Computed values

Compound & Symmetry & Case & Method & Result \\
\hline
ZrMg2O4 & P-4m2, tetragonal & - & DFT-r2SCAN & heat of formation -3.24 eV atom⁻¹ \\
Cs4AgI3 & Im-3m & - & DFT-r2SCAN & net magnetic moment μ 0.00 μB per atom \\
PtHg & P6/mmm & (20-21) surface & DFT-r2SCAN & work function 4.94 eV \\
PbBeC2O6 & C2, monoclinic & - & DFT-HSE06 & net magnetic moment μ 0.00 μB per atom \\